Computed values

According to DFT-PBE, Ca2CuFe2P4 [#72] has a magnetization M of 0.00 μ_B/atom.
According to DFT (LDA), PtNiCu3 [#160] (+1% biaxial strain in the (0001) plane) has a magnetization M of 0.07 μ_B/atom.
According to DFT-PBE, MnPtAlSn [#216] has a magnetization M of 0.93 μ_B/atom.
According to DFT-PBEsol, EuIn2Si2 [P4mm] (-2.4% uniaxial strain along [001]) has a magnetization M of 1.37 μ_B/atom.